Computed values

Compound	Symmetry	System	Method	Remark	E_form [eV]
Pd3NiSb8	R-3, no. 148	C_{i}^0, vs. pure elements, 24 atoms/cell	PBEsol	-	3.58
SnSi6C2Ge5	P1, no. 1	V_{Si}^0 (site 2 of 6), vs. pure elements, 28 atoms/cell	MS1	doubtful: it includes the strain energy of another functional's geometry	1.19